DFT results

[r²SCAN] Ti-Ir-Sn compound Ti2Ir3Sn2 (R3m, No. 160): formation energy = -0.66 eV per atom
[r²SCAN] Hf2TaIr (P4/mmm): formation energy = -0.50 eV per atom
[r²SCAN] Y-Rh-Ga-Al compound YRhGa4Al (P4/mmm, No. 123): formation energy = -0.60 eV per atom
[r2SCAN+rVV10] KBa2AcS4 (potassium barium actinium sulfide) (P2/m, No. 10): formation energy = -2.28 eV per atom
[r²SCAN] Rb2KMg3H9 (rubidium potassium magnesium hydride) (R-3m, No. 166): formation energy = -0.33 eV per atom
[r2SCAN+rVV10] Ta2VSe2S4 (R3m): formation energy = -1.09 eV per atom
[r²SCAN] Y-Zn-Ga compound YZnGa6 (Cmmm, No. 65): formation energy = -0.16 eV per atom
[r²SCAN] Na-Zn-Sn compound Na2ZnSn3 (Cm, No. 8): formation energy = -0.18 eV per atom
[r2SCAN+rVV10] C6H18ClN3O7S (P31c, No. 159): formation energy = -0.65 eV per atom
[r²SCAN] Rb2SnH4 (P21/m): formation energy = -0.16 eV per atom
[r²SCAN] NaHg6F12 (sodium mercury fluoride) (R-3, No. 148): formation energy = -1.69 eV per atom
[r²SCAN] Li2Ga3VO8 (P1): formation energy = -2.20 eV per atom
[r²SCAN] Hf6Ni2S (hafnium nickel sulfide) (C2/m, No. 12): formation energy = -0.56 eV per atom
[r2SCAN+rVV10] RhIrTe4 (rhodium iridium telluride) (P2/m, No. 10): formation energy = -0.37 eV per atom
[r2SCAN+rVV10] Pa2IBr8 (C2/m, No. 12): formation energy = -1.48 eV per atom
[r2SCAN+U] CaAgCuF6 (calcium silver copper fluoride) (P-1, No. 2): formation energy = -2.42 eV per atom
[r²SCAN] La-Rh-Zn compound La3Rh4Zn4 (Immm, No. 71): formation energy = -0.63 eV per atom
[r²SCAN] Mg-Pt-Sn compound MgPtSn (F-43m, No. 216): formation energy = -0.73 eV per atom
[r²SCAN] Mn2O2(CN2) (C2/m, No. 12): formation energy = -0.94 eV per atom
[r²SCAN] Sc-Pd-Ga compound ScPd3Ga3 (R-3, No. 148): formation energy = -0.67 eV per atom
[r2SCAN+U] MnAl2O4 (manganese aluminum oxide) (Imma, No. 74): formation energy = -2.90 eV per atom [measured: MnAl2O4 (spinel, Fd-3m): formation enthalpy = -501.4 kcal/mol, or -3.106 eV/atom (298 K)]
[r²SCAN] PrMnSi2 (praseodymium manganese silicide) (Cmcm, No. 63): formation energy = -0.64 eV per atom
[r²SCAN] La2Ag3GaAl4 (P-4m2): formation energy = -0.45 eV per atom
[r²SCAN] SrAuIn2Ge (I4mm): formation energy = -0.56 eV per atom